DFT results

When TaNi5 (Cmmm) is calculated with PBEsol+SOC, the near-Fermi-level density of states (DOS, window half-width ≈ 0.2 eV) is 0.787 states/eV per atom.
When LaAuSn (P6_3mc, no. 186) (-2% isotropic strain within the (0001) plane) is calculated with r2SCAN (remark: doubtful: the average over energy may be far from the value at the Fermi level itself, and can even change the other way), the near-Fermi-level density of states (DOS, window half-width ≈ 0.2 eV) is 0.381 states/eV per atom.
We ran LDA on MgZrZn (P4/nmm, no. 129) (+3.6% isotropic strain within the (001) plane) and found that its near-Fermi-level density of states (DOS, window half-width ≈ 0.2 eV) is 0.697 states/eV per atom and its avg. in-plane stress (+ = tension) is 0.820 GPa.
When TiPdCuIn (F-43m, no. 216) is calculated with HSE06, the near-Fermi-level density of states (DOS, window half-width ≈ 0.2 eV) is 0.338 states/eV per atom and the average vF is 4.410 10⁵ m/s.
When Y2LuAuZn2 (P-3m1, no. 164) is calculated with PBEsol+SOC, the near-Fermi-level density of states (DOS, window half-width ≈ 0.2 eV) is 0.709 states/eV per atom.
When BaPdAu2 (R-3m) is calculated with HSE06, the near-Fermi-level density of states (DOS, window half-width ≈ 0.2 eV) is 0.402 states/eV per atom and the average vF is 7.354 10⁵ m/s.
We ran r2SCAN on Ti3MoAl4 (C2/m, no. 12) and found that its near-Fermi-level density of states (DOS, window half-width ≈ 0.2 eV) is 0.669 states/eV per atom.
When Zn3Y (Pm-3m) is calculated with SCAN, the near-Fermi-level density of states (DOS, window half-width ≈ 0.2 eV) is 0.766 states/eV per atom and the average vF is 5.366 10⁵ m/s.
When Mg2CoSn (P63/mmc) is calculated with BLYP, the near-Fermi-level density of states (DOS, window half-width ≈ 0.2 eV) is 0.559 states/eV per atom.
When TiHfCr4 (F-43m, no. 216) is calculated with LDA, the near-Fermi-level density of states (DOS, window half-width ≈ 0.2 eV) is 0.574 states/eV per atom.
When Hf2WCu (P4/mmm) (on the lattice of Ti2WCu) is calculated with r2SCAN, the near-Fermi-level density of states (DOS, window half-width ≈ 0.2 eV) is 0.740 states/eV per atom and the average vF is 4.734 10⁵ m/s.
When SnGe5 (Imm2) (+4.5% biaxial strain in the (010) plane) is calculated with vdW-DF3-opt1, the near-Fermi-level density of states (DOS, window half-width ≈ 0.2 eV) is 0.086 states/eV per atom.
We ran HSE06 on trichromium silicide (Cr3Si) (Pm-3n, no. 223) (-3.6% biaxial strain in (001), no Poisson relaxation) and found that its near-Fermi-level density of states (DOS, window half-width ≈ 0.2 eV) is 0.456 states/eV per atom, its energy relative to the unstrained structure is 69.97 meV atom⁻¹ and its avg. in-plane stress (+ = tension) is -31.08 GPa.
We ran r2SCAN on Ti4N3 (Cmmm, no. 65) (uniaxial [010] strain of -1.5%) and found that its near-Fermi-level density of states (DOS, window half-width ≈ 0.2 eV) is 0.493 states/eV per atom, its energy relative to the unstrained structure is 2.249 meV atom⁻¹ and its uniaxial tensile stress (negative in compression) is -4.587 GPa.
When Au3Cu (Pm-3m, no. 221) (uniaxial [111] strain of -3%) is calculated with TASK (remark: doubtful), the near-Fermi-level density of states (DOS, window half-width ≈ 0.2 eV) is 0.284 states/eV per atom and the average vF is 9.908 10⁵ m/s.
When Ga5Si (P-62m) (on the lattice of Al5Si) is calculated with r2SCAN, the near-Fermi-level density of states (DOS, window half-width ≈ 0.2 eV) is 0.375 states/eV per atom, the direction-averaged Drude plasma frequency is 13.94 eV, the intraband plasma frequency ωp (E ∥ ab) is 14.07 eV, the free-carrier plasma energy in the c direction is 13.68 eV, the mean ρ0 × λ over crystal directions is 4.496 10⁻¹⁶ Ω m² and the basal-plane resistivity scaling figure of merit (ρ0λ) is 4.414 10⁻¹⁶ Ω m².